DFT results

With r2SCAN meta-GGA, we obtain for tetragonal ZnPt3Sr2As4 [P-4m2] a formation energy per atom of -0.8 eV atom⁻¹.
Calculations on monoclinic Pt3RhTi4 [Pm] with r2SCAN meta-GGA yield a formation energy per atom of -0.9 eV atom⁻¹.
With r²SCAN+U, we obtain for cubic Mn7PbO12 a formation energy per atom of -1.9 eV atom⁻¹.
With r²SCAN+rVV10, we obtain for monoclinic AuCs3O2 [P2_1/c] a formation energy per atom of -1.2 eV atom⁻¹.
With r2SCAN meta-GGA, we obtain for hexagonal In3PtCa3Ge2 [P-62m] a formation energy per atom of -0.8 eV atom⁻¹.
Calculations on Ti2VAl [P4/mmm] with r2SCAN meta-GGA yield a formation energy per atom of -0.3 eV atom⁻¹.
With r2SCAN meta-GGA, we obtain for tetragonal Co4LaGe4 [I4/m] a formation energy per atom of -0.3 eV atom⁻¹.
With r2SCAN meta-GGA, we obtain for Fr2HgF5 [P4/mmm] a formation energy per atom of -2.2 eV atom⁻¹.
With r2SCAN meta-GGA, we obtain for AgHf2TeO8 [Cmmm] a formation energy per atom of -2.2 eV atom⁻¹.
With r2SCAN meta-GGA, we obtain for tetragonal beryllium telluride (BeTe) [P4_2/mnm] a formation energy per atom of -0.4 eV atom⁻¹.
Calculations on LiCl5 [Cm] with r²SCAN+rVV10 yield a formation energy per atom of -0.8 eV atom⁻¹.
Calculations on hexagonal CrCsH3 [P6_3/mmc] with r2SCAN meta-GGA yield a formation energy per atom of -0.2 eV atom⁻¹.